Calculated properties

G0W0 from r2SCAN gives Ba2MgSi2O7 in P-421m a computed band gap by G0W0 of 7.58 eV. In the lab, Ba2MgSi2O7 (phase not stated) shows a band gap of 7.44 eV (approximate, host of Eu-doped phosphor, photoluminescence excitation). G0W0 from r2SCAN predicts that MgGeAs2 in I-42d (atoms: as cut) has a computed band gap by G0W0 of 1.59 eV. G0W0 from r2SCAN predicts that Cs2HgGeTe4 in I-42m has a computed band gap by G0W0 of 1.47 eV. G0W0 from r2SCAN gives Sr2CaZr3O9 in P4/mmm, tetragonal a computed band gap by G0W0 of 5.58 eV.